Computed values

HfTi2O6 in P42/mnm was studied in HSE06, of the electrons alone, at long wavelengths, where its n_max − n_min equals 0.153 and its index of refraction (n) equals 2.303.

Within r²SCANh, of the electrons alone, at long wavelengths, orthorhombic CaTiO3 is found to have a n_max − n_min of 0.010 and an index of refraction (n) of 2.286. As measured, it has a size of the birefringence of 0.017 (perovskite, at 589 nm) and a refractive index of 2.34 (perovskite, at 589 nm).

HfTaO3N in P21 was studied in r²SCANh, of the electrons alone, at long wavelengths, where its n_max − n_min equals 0.117 and its index of refraction (n) equals 2.372.

Within HSE06, of the electrons alone, at long wavelengths, wolframite-type InTaO4 is found to have a n_max − n_min of 0.075 and an index of refraction (n) of 2.058.